Simulation summary

## R-3m Y2C(0001)/Fm-3m TaN(100)
r2SCAN+rVV10 results
work of separation: 2.34 J/m²
shortest distance across: 2.46 Å
contact potential: 0.899 eV

## Pm-3m ScAl3(111)/Fm-3m ThO2(111), fit 2
r2SCAN+rVV10 results
remark: this method failed a lab check: work of separation
work of separation: 0.980 J/m²

## Re in contact with InGaP2(001)
r2SCAN with HSE06 band edges results
remark: this method failed a lab check: a barrier's change between two contacts on one III–V crystal; this method failed a lab check: a barrier's change between two nitrides or other such compounds on Si or Ge
electron barrier: 0.668 eV
hole barrier: 1.07 eV

## Im-3m Na(110)/I-4 Ti3Ge(110), fit 4
r2SCAN+rVV10 results
work of separation: 1.05 J/m²
shortest distance across: 2.94 Å
contact potential: -0.834 eV

## CdGa2SnAs4 (No. 121)
r2SCAN results
net moment: 0.00 μB per atom

## P63/mmc VP(10-10)/P63/mmc LiO(10-12)
r2SCAN+rVV10 results
shortest distance across: 1.59 Å
interface dipole: 2.00 eV

## Fd-3m Ge(110)/Pnma SnS(100), fit 2
r2SCAN+rVV10 results
work of separation: 0.488 J/m²
shortest distance across: 2.41 Å
interface dipole: 0.573 eV

## MgCl2 on MoSTe
r2SCAN+rVV10 results
binding energy: 11.8 meV/Å²
spacing: 3.61 Å
interface dipole: -0.135 eV

## Fm-3m Al(100)/R32 Ni3S2(10-11)
r2SCAN+rVV10 results
work of separation: 1.97 J/m²
shortest distance across: 2.42 Å
contact potential: -0.344 eV

## P4/mmm MnPt(110)/F-43m CdTe(110)
r2SCAN+rVV10 results
remark: this method failed a lab check: work of separation
work of separation: 1.50 J/m²

## Ta3Y/a-ZrO2 gate stack
r2SCAN results
remark: a learned potential made the glass; this method failed a lab check: effective work function on HfO₂
effective work function: 3.60 eV

## P-4m2 Ga2AsP(001) [zincblende (100)]/I41/a SrZnF4(001) stack
r2SCAN+rVV10 with HSE06 band edges results
valence offset (film less substrate): 6.68 eV
conduction offset (film less substrate): 0.782 eV